{"compound": "tetragonal HfMo₇", "space_group": "P4/mmm", "method": "MACE-MPA-0 (machine-learned potential)", "remark": "without LO-TO splitting", "highest zone-center phonon [cm⁻¹]": 238}
{"compound": "GaAl2B2As5", "space_group": "R3m", "method": "PET-OMat-S (machine-learned potential)", "remark": "without LO-TO splitting", "highest zone-center phonon [cm⁻¹]": 619}
{"compound": "trigonal CuRhF₆", "space_group": "P-31c", "method": "MACE-MPA-0 (machine-learned potential)", "remark": "without LO-TO splitting", "highest zone-center phonon [cm⁻¹]": 489}
{"compound": "cubic MnIrCoGe", "space_group": "F-43m", "method": "PET-OMat-S (machine-learned potential)", "remark": "without LO-TO splitting", "highest zone-center phonon [cm⁻¹]": 242}
{"compound": "orthorhombic SbPOCl₈", "space_group": "Pnma", "system": "at 1.5 GPa", "method": "rev-vdW-DF2", "remark": "without LO-TO splitting", "highest zone-center phonon [cm⁻¹]": 1105}
{"compound": "trigonal Y₂Pt₃PdCd₂", "space_group": "P3m1", "method": "PET-OMAD-S (machine-learned potential)", "remark": "without LO-TO splitting", "highest zone-center phonon [cm⁻¹]": 178}
{"compound": "orthorhombic Hf₃Nb₂Pt", "space_group": "Cmmm", "method": "SevenNet-l3i5 (machine-learned potential)", "remark": "without LO-TO splitting", "highest zone-center phonon [cm⁻¹]": 145}
{"compound": "LaAuO3", "space_group": "Ama2", "method": "SevenNet-l3i5 (machine-learned potential)", "remark": "without LO-TO splitting", "highest zone-center phonon [cm⁻¹]": 587}
{"compound": "Cs2TaBr6", "space_group": "Fm-3m", "method": "SevenNet-l3i5 (machine-learned potential)", "remark": "without LO-TO splitting", "highest zone-center phonon [cm⁻¹]": 188}
{"compound": "cubic MnAuCoGe", "space_group": "F-43m", "method": "HSE06", "remark": "without LO-TO splitting", "highest zone-center phonon [cm⁻¹]": 200}
{"compound": "rhombohedral Sb₂S₂Se", "space_group": "R-3m", "method": "PET-MAD-S 1.6+D3(BJ) (machine-learned potential)", "remark": "without LO-TO splitting", "highest zone-center phonon [cm⁻¹]": 281}
{"compound": "tetragonal ordered Hf₀.₇₅Zr₀.₂₅O₂", "space_group": "I-42m", "system": "+2% biaxial strain parallel to (001), zero out-of-plane strain", "method": "PBEsol", "remark": "without LO-TO splitting", "highest zone-center phonon [cm⁻¹]": 667}